rhombohedral LiSe2Tb(11-20) surface (No. 166) (film 6.0 angstroms in thickness) was studied in r2SCAN, where its conduction band minimum below the vacuum level equals 4.0 eV. A freestanding sheet of monoclinic IrPS3Se (No. 12) (1 layer thick) was studied in HISS+SOC, where its conduction band minimum below the vacuum level equals 3.7 eV.